r2SCAN meta-GGA run on Ga₆Ni₂Co [P3̄m1, No. 164], Fe_Ni, 1 in every 8 substituted (remark: doubtful) finished: total magnetic moment per cell = 1.616 μ_B
DFT (PBEsol) run on wolframite nickel tungstate, Sb_W, 25% Sb doping (remark: not the ground state) finished: total magnetic moment per cell = 7 μ_B, maximum local spin moment = 1.493 μ_B
r²SCAN+D3(BJ)-ATM run on BeK₄P₂ [R3̄m, No. 166], Ge_P, 1 in every 14 substituted finished: total magnetic moment per cell = 1 μ_B, maximum local spin moment = 0.164 μ_B
rVV10 run on tetradymite-type Sb₂SeTe₂, Mn_Sb, 1 in every 14 substituted finished: total magnetic moment per cell = 4 μ_B, maximum local spin moment = 3.827 μ_B
WC run on AuRb₄I₂Cl [P2/m, No. 10], Se_Cl, 1 in every 4 substituted finished: total magnetic moment per cell = 1 μ_B, maximum local spin moment = 0.842 μ_B
mBJ run on TlNaCs₂F₆ [Fm3̄m, No. 225], Si_Tl, 1 in every 4 substituted (remark: doubtful) finished: total magnetic moment per cell = 1 μ_B
DFT-LDA run on ZrSSe [Pmn2₁, No. 31], Va_S× (site 2 of 2), 24-atom supercell (remark: doubtful: the moment doesn't fit the electron count, so bands are partly filled on this k-mesh) finished: total magnetic moment per cell = 1.682 μ_B, maximum local spin moment = 0.204 μ_B
DFT (PBEsol) run on beta-platinum dioxide [Pnnm, No. 58], Va_Pt×, 24-atom supercell (remark: doubtful: the moment doesn't fit the electron count, so bands are partly filled on this k-mesh) finished: total magnetic moment per cell = 2.437 μ_B, maximum local spin moment = 0.215 μ_B
DFT (PBEsol) run on Co₇RuTa₃Ti [R3m, No. 160], Pd_Ru, 1 in every 4 substituted (remark: doubtful) finished: total magnetic moment per cell = 8.073 μ_B
DFT (PBEsol) run on zinc tantalate [P4₂/mnm, No. 136], Cr_Zn, 1 in every 4 substituted finished: total magnetic moment per cell = 3.913 μ_B, maximum local spin moment = 2.806 μ_B
DFT-LDA run on delafossite YCuO2 [R-3m], W substituting for Cu, 1 in 13 finished: total magnetic moment per cell = 1 μ_B, maximum local spin moment = 0.534 μ_B
optB86b-vdW run on NbCs₂SBr₅ [I4mm, No. 107], Br_S×, 36-atom supercell finished: total magnetic moment per cell = 0.994 μ_B, maximum local spin moment = 0.702 μ_B